| Formula | Symmetry | System | Method | Remark | Result |
|---|---|---|---|---|---|
| orthorhombic InSr3P3 | Pnma, no. 62 | n-type carriers | r²SCAN + SOC | - | Seebeck coefficient S at T = 300 K and doping concentration 1e+18 cm⁻³ -434 uV/K; Seebeck coefficient S at T = 300 K and doping concentration 1e+19 cm⁻³ -242 uV/K; Seebeck coefficient S at T = 300 K and doping concentration 1e+20 cm⁻³ -91 uV/K; Seebeck coefficient S at T = 300 K and doping concentration 1e+21 cm⁻³ -15 uV/K |
| Cu4SiP8 | I41/a | electrons | HSE06 + SOC | - | Seebeck coefficient S at T = 300 K and doping concentration 1e+18 cm⁻³ -533 uV/K; Seebeck coefficient S at T = 300 K and doping concentration 1e+19 cm⁻³ -344 uV/K; Seebeck coefficient S at T = 300 K and doping concentration 1e+20 cm⁻³ -190 uV/K; Seebeck coefficient S at T = 300 K and doping concentration 1e+21 cm⁻³ -61 uV/K |
| rhombohedral CdBa2B6O12 | R-3, no. 148 | n-type carriers | HSE06 + SOC | - | Seebeck coefficient S at T = 300 K and doping concentration 1e+18 cm⁻³ -417 uV/K; Seebeck coefficient S at T = 300 K and doping concentration 1e+19 cm⁻³ -225 uV/K; Seebeck coefficient S at T = 300 K and doping concentration 1e+20 cm⁻³ -75 uV/K |
| BaNbVO6 | P3 | electrons | HSE06 + SOC | The electrons are so heavy that they may hop rather than move in bands, which the calculation assumes | Seebeck coefficient S at T = 300 K and doping concentration 1e+18 cm⁻³ -788 uV/K; Seebeck coefficient S at T = 300 K and doping concentration 1e+19 cm⁻³ -590 uV/K; Seebeck coefficient S at T = 300 K and doping concentration 1e+20 cm⁻³ -392 uV/K; Seebeck coefficient S at T = 300 K and doping concentration 1e+21 cm⁻³ -198 uV/K |
| tetragonal SnPtO4 | I41md, no. 109 | holes | HSE06 + SOC | - | Seebeck coefficient S at T = 300 K and doping concentration 1e+18 cm⁻³ 720 uV/K; Seebeck coefficient S at T = 300 K and doping concentration 1e+19 cm⁻³ 522 uV/K; Seebeck coefficient S at T = 300 K and doping concentration 1e+20 cm⁻³ 326 uV/K; Seebeck coefficient S at T = 300 K and doping concentration 1e+21 cm⁻³ 144 uV/K |
| beta-SrNH | - | n-type carriers | HSE06 + SOC | - | Seebeck coefficient S at T = 300 K and doping concentration 1e+18 cm⁻³ -527 uV/K; Seebeck coefficient S at T = 300 K and doping concentration 1e+19 cm⁻³ -331 uV/K; Seebeck coefficient S at T = 300 K and doping concentration 1e+20 cm⁻³ -151 uV/K; Seebeck coefficient S at T = 300 K and doping concentration 1e+21 cm⁻³ -43 uV/K |
| tetragonal CaB2C2 | I4/mcm, no. 140 | holes | HSE06 + SOC | - | Seebeck coefficient S at T = 300 K and doping concentration 1e+18 cm⁻³ 560 uV/K; Seebeck coefficient S at T = 300 K and doping concentration 1e+19 cm⁻³ 363 uV/K; Seebeck coefficient S at T = 300 K and doping concentration 1e+20 cm⁻³ 178 uV/K; Seebeck coefficient S at T = 300 K and doping concentration 1e+21 cm⁻³ 64 uV/K |
| SrBe3O4 | P-62c | holes | r²SCAN + SOC | - | Seebeck coefficient S at T = 300 K and doping concentration 1e+18 cm⁻³ 642 uV/K; Seebeck coefficient S at T = 300 K and doping concentration 1e+19 cm⁻³ 445 uV/K; Seebeck coefficient S at T = 300 K and doping concentration 1e+20 cm⁻³ 256 uV/K; Seebeck coefficient S at T = 300 K and doping concentration 1e+21 cm⁻³ 114 uV/K |
| Cd3BeTe4 | I-42m | holes | r²SCAN + SOC | - | Seebeck coefficient S at T = 300 K and doping concentration 1e+18 cm⁻³ 446 uV/K; Seebeck coefficient S at T = 300 K and doping concentration 1e+19 cm⁻³ 263 uV/K; Seebeck coefficient S at T = 300 K and doping concentration 1e+20 cm⁻³ 113 uV/K; Seebeck coefficient S at T = 300 K and doping concentration 1e+21 cm⁻³ 32 uV/K |
| monoclinic SrMo2O12As2 | P21/c, no. 14 | n-type carriers | r²SCAN + SOC | - | Seebeck coefficient S at T = 300 K and doping concentration 1e+18 cm⁻³ -687 uV/K; Seebeck coefficient S at T = 300 K and doping concentration 1e+19 cm⁻³ -489 uV/K; Seebeck coefficient S at T = 300 K and doping concentration 1e+20 cm⁻³ -292 uV/K; Seebeck coefficient S at T = 300 K and doping concentration 1e+21 cm⁻³ -113 uV/K |
| r-BS | R-3m | holes | r²SCAN + SOC | - | Seebeck coefficient S at T = 300 K and doping concentration 1e+18 cm⁻³ 480 uV/K; Seebeck coefficient S at T = 300 K and doping concentration 1e+19 cm⁻³ 284 uV/K; Seebeck coefficient S at T = 300 K and doping concentration 1e+20 cm⁻³ 111 uV/K; Seebeck coefficient S at T = 300 K and doping concentration 1e+21 cm⁻³ 25 uV/K |
| orthorhombic Ti3La2BaO10 | Cmcm, no. 63 | holes | HSE06 + SOC | - | Seebeck coefficient S at T = 300 K and doping concentration 1e+18 cm⁻³ 688 uV/K; Seebeck coefficient S at T = 300 K and doping concentration 1e+19 cm⁻³ 490 uV/K; Seebeck coefficient S at T = 300 K and doping concentration 1e+20 cm⁻³ 295 uV/K; Seebeck coefficient S at T = 300 K and doping concentration 1e+21 cm⁻³ 126 uV/K |